First-principles data

formula  space group  system  method  remark  formation energy per atom [eV atom⁻¹]
Mn2CoIrPt4  P4/mmm  1 + 1 superlattice  r2SCAN  doubtful: the cell isn't fully relaxed  -0.38
NbIrNi4  F-43m  -  r2SCAN  -  -0.28
ZrTiMo2Mg2C2  P3m1  SL with (m, n) = (1, 1)  AM05  doubtful: it includes the strain energy of another functional's geometry  -0.28
Rb2SrCaAsP  Pmm2  SL with (m, n) = (1, 1)  PBEsol  -  -0.77